DFT results

| formula | space group | functional | formation enthalpy [eV per atom] |
|---|---|---|---|
| monoclinic zinc titanium tin oxide (Zn2TiSnO6) | C2/m | MACE-MPA-0 (machine-learned potential) | -2.08 |